DFT results

hexagonal La<sub>2</sub>O<sub>3</sub> in P-3m1, complex formed by a vacancy on the O sublattice and Al on the La site, charge -1, spin 1/2, on the O site with 4 La at a mean 2.39 Å, about Cs symmetry, nucleus: La with 6 O at 2.38 to 2.84 Å, with the most spin, mean of 2 alike
functional: DD-PBE0 on HSE06 geometries
remark: hardly checked against measurements for such a metal; the orbital term is left out, and may be large; the isotropic part lacks core polarization
¹³⁹La isotropic hyperfine coupling constant: 70.7 MHz
¹³⁹La dipolar hyperfine term A<sub>dip</sub> (A∥ = A<sub>iso</sub> + 2A_dip): 14.2 MHz